DFT-PBEsol predicts that the band of the bend of CH bonded to two C and Ru (mixed with the C-C stretch of CH bonded to two C and Ru; the 2nd highest in wavenumber of 5 such; 2 modes per cell) at the reacting site after the step O-H* + RuCp2 → O-Ru(C5H5)* + CpH on hydroxylated α-Al2O3(0001) slab bearing 15.3 bridging OH per square nanometer of surface (cell covering 1.4 square nanometres) (remark: such values missed their lab check in r2SCAN+rVV10; the product may have lower forms) has a harmonic band position averaged over modes with intensities as weights of 1017 1/cm. r2SCAN+rVV10 predicts that the band of the bend of OH bonded to Ga and Hf (mixed with the Hf-O stretch of O bonded to Ga and Hf; Hf-O stretch of OH bonded to Hf; one mode per cell) at the reacting site after the step Hf-O-H* + GaMe3 → Hf-O-GaMe2* + CH4 (earlier: HfCl4 binds at O-H and loses Cl as HCl, then H2O replaces the grafted group's Cl with OH, releasing HCl (three times)) on (101)-oriented alpha-cristobalite SiO2 with 4.9 Q3 Si-OH surface sites per nm² (cell covering 1.6 square nanometres) (remark: such values missed their lab check in r2SCAN+rVV10; the product may have lower forms) has a harmonic wavenumber of 647 1/cm.